Cd6ZnSTe6 [P1], Al substituting for Cd (site 3 of 6), 1 in 12 | LDA (remark: doubtful: it includes the strain energy of another functional's geometry) | ΔE_sub: 0.63 eV